DD-PBE0 on HSE06 geometries predicts that F on O's site next to Zr on Y's site in cubic Y2O3 (Ia-3) (charge -1, spin 1/2, on the Y site with 6 O at a mean 2.28 Å, about C1 symmetry, nucleus: Y with 5 O at 2.22 to 2.35 Å and 1 F at 2.31 Å, with the most spin) (remark: hardly checked against measurements for such a metal; the orbital term is left out, and may be large; the isotropic part lacks core polarization) has a ⁸⁹Y isotropic hyperfine coupling constant of -53.3 MHz and a ⁸⁹Y uniaxial hyperfine constant (A∥ − a_iso)/2 of -2.99 MHz.